First-principles data

P_Te (5-fold site) in monoclinic Sc4Te4Se (C2/m) (1 in every 12 substituted) was studied in hybrid DFT (HSE06), where its density of states within about 0.4 eV of the Fermi level equals 0.333 states/eV per atom.
Within DFT (PBEsol), Te_Fe (q = 0) in orthorhombic RbFe2Te3 (Cmcm) (calculated in a cell of 24 atoms) is found to have a density of states within about 0.4 eV of the Fermi level of 0.670 states/eV per atom, a spin polarisation near the Fermi level of -8.72 %, a net spin moment of the cell of 2.292 μB and a largest spin moment on one atom of 2.570 μB.
orthorhombic WCo3 (Pmmn) was studied in hybrid DFT (HSE06) (remark: doubtful: it includes the strain energy of another functional's geometry), where its energy of formation equals 0.28 eV per atom.
A neutral Ga-on-Ir antisite (5-fold site) in Y2Ir3GaSi4 (P-4m2) (30-atom cell) was studied in hybrid DFT (HSE06) (remark: doubtful: the average over energy may be far from the value at the Fermi level itself, and can even change the other way), where its density of states within about 0.4 eV of the Fermi level equals 0.318 states/eV per atom.
tetragonal Nb4VRu (P4/mmm) was studied in PET-OMat-S (machine-learned potential), where its energy of formation equals -0.10 eV per atom.
Ba_Sr (3-fold site) in monoclinic Sr2Ag (C2/m) (1 in every 24 substituted) was studied in r2SCAN+SOC, where its density of states within about 0.4 eV of the Fermi level equals 0.820 states/eV per atom.
Al_Nb in tetragonal LaNbO4 (1 in every 8 substituted) was studied in DFT (r2SCAN), where its lattice constant a equals 5.390 Å, its lattice constant c equals 11.66 Å, its mean distance from the doped site to its 4 nearest neighbours equals 1.785 Å and its change in volume per atom equals -0.296 %.
Within DFT (r2SCAN), the orthorhombic CdHg4S2Se3 (100) surface (Imm2) (6.4 Å slab) is found to have an ionization potential of 5.62 eV.